Within r²SCAN+rVV10, SiI4 on unpassivated RuAl(110) (coverage 1.00 per nm², intact) (remark: at best metastable, as a reacted form is lower in r2SCAN+rVV10) is found to have a shortest I(adsorbate)-Al(surface) bond length of 2.84 Å, a shortest I(adsorbate)-Ru(surface) bond length of 2.75 Å, a shortest Si(adsorbate)-Al(surface) bond length of 2.64 Å and a largest Δr(I–Si) upon adsorption of 0.397 Å.